Computed values

Sc$_2$SSe$_2$ (Immm) / PET-MAD-S 1.6+D3(BJ) (machine-learned potential) / formation energy: -2.07 eV per atom
Ti$_6$AlInN$_2$ (Fm$\bar{3}$m) / DFT-HSE06 / computed band gap: 0.00 eV
Ta$_2$N (P6$_3$/mmc), with the lattice vectors of Mo$_2$N / DFT-HSE06 (remark: without LO-TO splitting) / highest zone-center phonon frequency: 753 cm⁻¹
Sr$_3$Si$_5$ (P$\bar{6}$2m) / mBEEF / volume: 25.6 Å³ per atom
Cu$_2$SiSe$_3$ (Imm2) / DFT (LDA) / density of states within about 0.2 eV of the Fermi level: 0.098 states/eV per atom
ordered Zn$_{0.75}$Cd$_{0.25}$O (Pm$\bar{3}$m) / vdW-DF3-opt2 / transverse speed of sound in a polycrystal: 2.859 km/s / elastic Debye temperature: 431.1 K
LaYMn$_2$Ru$_2$P$_4$ (C222) / HSE03 / computed band gap: 0.00 eV
SnGe$_8$C (R3m) / PET-OMAD-S (machine-learned potential) (remark: without LO-TO splitting) / highest zone-center phonon frequency: 606 cm⁻¹
RuW2N3 (R32) / HSE03+SOC / computed band gap: 0.00 eV
Mg3Y2O6 (R3m) / DFT-r2SCAN / formation energy: -3.17 eV per atom
Nb2Ag (C2/m) / DFT-r2SCAN / computed band gap: 0.00 eV
HfSnPtSe6 (R3), -2.4% biaxial strain in the (0001) plane / r²SCAN+D3(BJ) / lattice constant a: 6.319 Å / lattice constant c: 18.89 Å / density: 7.367 g/cm³ / mean distance to the nearest neighbour: 2.557 Å / shortest distance from Pt to its first shell of neighbours: 2.525 Å / longest distance from Pt to its first shell of neighbours: 2.527 Å